{"formula": "orthorhombic hafnium titanium rhodium silicide HfTiRh2Si2", "sg": "Pmn2_1", "xc": "r²SCAN", "average distance from Hf to its 11 nearest neighbors [Å]": 2.852}
{"formula": "Hf4Zr2AlAs2", "sg": "Amm2", "xc": "r²SCAN", "average distance from Hf to its 11 nearest neighbors [Å]": 3.071}